r²SCAN predicts that Sc5Pd4Ga (P4/mmm, #123) has a number of 4p electrons per gallium atom in filled states of 2.5 and a Ga 4p-band center vs. E_F (occupied states) of -2.46 eV. r2SCAN+rVV10 gives Ag2PtF6 (R-3) a number of 4d electrons per silver atom in filled states of 9.9, an occupied Ag 4d band center relative to the valence band maximum of -0.57 eV, a number of 5d electrons per platinum atom in filled states of 7.4, an occupied Pt 5d band center relative to the valence band maximum of -3.81 eV, a number of 2p electrons per fluorine atom in filled states of 5.6 and an occupied F 2p band center relative to the valence band maximum of -4.20 eV. r²SCAN predicts that Sc4RuCu (P4/mmm, #123) has a number of 3d electrons per scandium atom in filled states of 1.8, a Sc 3d-band center vs. E_F (occupied states) of -1.60 eV, a number of 4d electrons per ruthenium atom in filled states of 7.5, a Ru 4d-band center vs. E_F (occupied states) of -2.24 eV, a number of 3d electrons per copper atom in filled states of 9.7 and a Cu 3d-band center vs. E_F (occupied states) of -3.47 eV. r²SCAN predicts that SrPd3O6 (Cmmm, #65) has a number of 4d electrons per palladium atom in filled states of 8.1, a Pd 4d-band center vs. E_F (occupied states) of -3.68 eV, a number of 2p electrons per oxygen atom in filled states of 4.9 and an O 2p-band center vs. E_F (occupied states) of -3.73 eV. r²SCAN predicts that Li2CdUS4 (P2/m, #10) has a number of 4d electrons per cadmium atom in filled states of 10, an occupied Cd 4d band center relative to the valence band maximum of -8.96 eV, a number of 6d electrons per uranium atom in filled states of 2.4, a number of 5f electrons per uranium atom in filled states of 2.9, an occupied U 5f band center relative to the valence band maximum of -1.16 eV and a number of 3p electrons per sulfur atom in filled states of 4.8. r²SCAN gives NaAgZnF4 (Imma, #74) a number of 4d electrons per silver atom in filled states of 9.9, an occupied Ag 4d band center relative to the valence band maximum of -0.70 eV, a number of 3d electrons per zinc atom in filled states of 10, an occupied Zn 3d band center relative to the valence band maximum of -4.07 eV, a number of 2p electrons per fluorine atom in filled states of 5.8 and an occupied F 2p band center relative to the valence band maximum of -3.58 eV. r²SCAN gives Sc4IrPd2Sn (R-3m) a number of 3d electrons per scandium atom in filled states of 1.8, a Sc 3d-band center vs. E_F (occupied states) of -2.50 eV, a number of 5d electrons per iridium atom in filled states of 8.1, an Ir 5d-band center vs. E_F (occupied states) of -3.03 eV, a number of 4d electrons per palladium atom in filled states of 9.3 and a Pd 4d-band center vs. E_F (occupied states) of -3.49 eV. r²SCAN gives Nb2Ru3Ir3 (Pmmm) a number of 4d electrons per niobium atom in filled states of 4.1, a Nb 4d-band center vs. E_F (occupied states) of -3.14 eV, a number of 4d electrons per ruthenium atom in filled states of 7.2, a Ru 4d-band center vs. E_F (occupied states) of -2.65 eV, a number of 5d electrons per iridium atom in filled states of 7.8 and an Ir 5d-band center vs. E_F (occupied states) of -3.35 eV. r²SCAN predicts that MnRuIrSi (F-43m, #216) has a number of 3d electrons per manganese atom in filled states of 5.6, a Mn 3d-band center vs. E_F (occupied states) of -3.03 eV, a number of 4d electrons per ruthenium atom in filled states of 7.6, a Ru 4d-band center vs. E_F (occupied states) of -3.00 eV, a number of 5d electrons per iridium atom in filled states of 8.1 and an Ir 5d-band center vs. E_F (occupied states) of -3.86 eV. r²SCAN predicts that Sc2CrMn3 (C2) has a number of 3d electrons per scandium atom in filled states of 1.9, a Sc 3d-band center vs. E_F (occupied states) of -1.35 eV, a number of 3d electrons per chromium atom in filled states of 5.0, a Cr 3d-band center vs. E_F (occupied states) of -2.12 eV, a number of 3d electrons per manganese atom in filled states of 5.6 and a Mn 3d-band center vs. E_F (occupied states) of -3.05 eV. r2SCAN+rVV10 gives Pd4SnTe5 (C2/m, #12) a number of 5s electrons per tellurium atom in filled states of 1.8, a Te 5s-band center vs. E_F (occupied states) of -11.32 eV, a number of 5p electrons per tellurium atom in filled states of 4.1 and a Te 5p-band center vs. E_F (occupied states) of -2.89 eV. r²SCAN gives Zr4MnBi2 (I4/mcm, #140) a number of 4d electrons per zirconium atom in filled states of 3.1, a Zr 4d-band center vs. E_F (occupied states) of -1.72 eV, a number of 3d electrons per manganese atom in filled states of 5.7, a Mn 3d-band center vs. E_F (occupied states) of -2.39 eV, a number of 6s electrons per bismuth atom in filled states of 1.7 and a Bi 6s-band center vs. E_F (occupied states) of -11.07 eV. r2SCAN+rVV10 predicts that Na2LaInI6 (R3, #146) has a number of 5d electrons per lanthanum atom in filled states of 1.7, a number of 4f electrons per lanthanum atom in filled states of 0.2, an occupied La 4f band center relative to the valence band maximum of -1.50 eV, a number of 5s electrons per indium atom in filled states of 1.9, an occupied In 5s band center relative to the valence band maximum of -2.56 eV and a number of 5p electrons per indium atom in filled states of 1.0. r²SCAN predicts that Sr2Pt3Zn4Al (P-4m2, #115) has a number of 5d electrons per platinum atom in filled states of 9.4, a Pt 5d-band center vs. E_F (occupied states) of -3.09 eV, a number of 3d electrons per zinc atom in filled states of 10, a Zn 3d-band center vs. E_F (occupied states) of -7.33 eV, a number of 3p electrons per aluminum atom in filled states of 2.8 and an Al 3p-band center vs. E_F (occupied states) of -2.96 eV. r²SCAN gives SrIrP (P213) a number of 5d electrons per iridium atom in filled states of 8.3, an Ir 5d-band center vs. E_F (occupied states) of -2.82 eV, a number of 3p electrons per phosphorus atom in filled states of 3.9 and a P 3p-band center vs. E_F (occupied states) of -4.24 eV. r²SCAN gives Ca2RhGa3 (P6_3/mmc, #194) a number of 4d electrons per rhodium atom in filled states of 8.5, a Rh 4d-band center vs. E_F (occupied states) of -2.28 eV, a number of 4s electrons per gallium atom in filled states of 1.2, a Ga 4s-band center vs. E_F (occupied states) of -6.35 eV, a number of 4p electrons per gallium atom in filled states of 2.6 and a Ga 4p-band center vs. E_F (occupied states) of -2.73 eV. r2SCAN+rVV10 gives C30H38N6O2 (P-1, #2) a number of 2p electrons per nitrogen atom in filled states of 3.3 and an occupied N 2p band center relative to the valence band maximum of -4.73 eV. r²SCAN predicts that Zr3Al2O (P4132) has a number of 4d electrons per zirconium atom in filled states of 3.0, a Zr 4d-band center vs. E_F (occupied states) of -1.89 eV, a number of 3p electrons per aluminum atom in filled states of 2.3, an Al 3p-band center vs. E_F (occupied states) of -2.73 eV, a number of 2p electrons per oxygen atom in filled states of 4.8 and an O 2p-band center vs. E_F (occupied states) of -6.58 eV. r²SCAN predicts that AgZn3Ga (Cmcm, #63) has a number of 4p electrons per gallium atom in filled states of 3.1 and a Ga 4p-band center vs. E_F (occupied states) of -3.71 eV. r²SCAN gives LaAgSbF (P4/nmm, #129) a number of 5d electrons per lanthanum atom in filled states of 1.6, an occupied La 5d band center relative to the valence band maximum of -3.97 eV, a number of 4f electrons per lanthanum atom in filled states of 0.2, an occupied La 4f band center relative to the valence band maximum of -2.79 eV, a number of 4d electrons per silver atom in filled states of 9.8 and an occupied Ag 4d band center relative to the valence band maximum of -5.09 eV. r2SCAN+U predicts that K2Cu3Ge5O14 (P-1, #2) has a number of 4p electrons per germanium atom in filled states of 1.0, an occupied Ge 4p band center relative to the valence band maximum of -5.08 eV, a number of 2p electrons per oxygen atom in filled states of 5.1 and an occupied O 2p band center relative to the valence band maximum of -3.30 eV. r²SCAN predicts that eakerite (Ca2Al2SnSi6O18(OH)2·2H2O) has a number of 3p electrons per aluminum atom in filled states of 0.7, an occupied Al 3p band center relative to the valence band maximum of -3.59 eV, a number of 5s electrons per tin atom in filled states of 0.6, an occupied Sn 5s band center relative to the valence band maximum of -6.76 eV, a number of 5p electrons per tin atom in filled states of 0.9 and an occupied Sn 5p band center relative to the valence band maximum of -4.15 eV. r²SCAN predicts that Cm4NiRh3 (Pmm2) has a Cm 6d electron count per atom (filled states) of 2.1, a Cm 6d band centre vs. E_F (occupied states) of -2.41 eV, a Cm 5f electron count per atom (filled states) of 7.1, a Cm 5f band centre vs. E_F (occupied states) of -3.25 eV, a number of 3d electrons per nickel atom in filled states of 8.9 and a Ni 3d-band center vs. E_F (occupied states) of -1.68 eV. r²SCAN predicts that BaPt2 (Fd-3m) has a number of 5p electrons per barium atom in filled states of 5.9, a Ba 5p-band center vs. E_F (occupied states) of -13.72 eV, a number of 5d electrons per platinum atom in filled states of 9.2 and a Pt 5d-band center vs. E_F (occupied states) of -3.10 eV. r²SCAN gives La3Al2Si4 (C2/m, #12) a number of 3p electrons per silicon atom in filled states of 2.8 and a Si 3p-band center vs. E_F (occupied states) of -3.57 eV. r²SCAN predicts that Sr4MgNb3O12 (Im-3m, #229) has a number of 4d electrons per niobium atom in filled states of 2.7, a Nb 4d-band center vs. E_F (occupied states) of -6.75 eV, a number of 2p electrons per oxygen atom in filled states of 5.1 and an O 2p-band center vs. E_F (occupied states) of -5.47 eV. r²SCAN predicts that BaMgPtAl (R3m, #160) has a number of 5p electrons per barium atom in filled states of 6.0, a Ba 5p-band center vs. E_F (occupied states) of -14.25 eV, a number of 5d electrons per platinum atom in filled states of 9.3, a Pt 5d-band center vs. E_F (occupied states) of -3.40 eV, a number of 3p electrons per aluminum atom in filled states of 2.8 and an Al 3p-band center vs. E_F (occupied states) of -2.61 eV. r²SCAN gives La2Mg4RhPd (Amm2, #38) a number of 5d electrons per lanthanum atom in filled states of 2.6, a La 5d-band center vs. E_F (occupied states) of -1.83 eV, a number of 4f electrons per lanthanum atom in filled states of 0.2, a La 4f-band center vs. E_F (occupied states) of -1.51 eV, a number of 4d electrons per rhodium atom in filled states of 8.7 and a Rh 4d-band center vs. E_F (occupied states) of -2.25 eV. r²SCAN gives Ba3Y2ReO9 (P-3m1) a number of 5p electrons per barium atom in filled states of 5.9, a Ba 5p-band center vs. E_F (occupied states) of -13.13 eV, a number of 4d electrons per yttrium atom in filled states of 1.3, an Y 4d-band center vs. E_F (occupied states) of -3.98 eV, a number of 5d electrons per rhenium atom in filled states of 4.0 and a Re 5d-band center vs. E_F (occupied states) of -6.35 eV. r²SCAN predicts that ScRuRhIn (Pmmm, #47) has a number of 3d electrons per scandium atom in filled states of 1.7, a Sc 3d-band center vs. E_F (occupied states) of -2.24 eV, a number of 4d electrons per ruthenium atom in filled states of 7.6, a Ru 4d-band center vs. E_F (occupied states) of -1.64 eV, a number of 4d electrons per rhodium atom in filled states of 8.5 and a Rh 4d-band center vs. E_F (occupied states) of -2.26 eV. r²SCAN gives LaGeS3 (Pna2_1, #33) a number of 3p electrons per sulfur atom in filled states of 4.6 and a S 3p-band center vs. E_F (occupied states) of -3.14 eV. r²SCAN predicts that LiTl3F4 (Pmn2_1, #31) has a number of 6s electrons per thallium atom in filled states of 1.7, an occupied Tl 6s band center relative to the valence band maximum of -2.68 eV, a number of 6p electrons per thallium atom in filled states of 0.6, an occupied Tl 6p band center relative to the valence band maximum of -2.76 eV, a number of 2p electrons per fluorine atom in filled states of 5.7 and an occupied F 2p band center relative to the valence band maximum of -2.61 eV.